Formula & System & Functional & Remark & Binding energy of H relative to an interstitial H 5.7 Å into the amorphous Si₃N₄, EF at the conduction-band minimum of Al₀.₂₅Ga₀.₇₅N (positive = bound) [eV] \\
\hline
an N dangling bond (backed by two Si and one Al) with added H near the interface of Si3N4 on the polar faces of Al0.25Ga0.75N & 1.1 Å into the amorphous Si3N4 from interface 1, the metal face, (0001), of Al0.25Ga0.75N against Si3N4 & r2SCAN & one site in one model; a lower structure may be missing; the defect moves or rebonds away from this site; not checked against measurements & -0.83 \\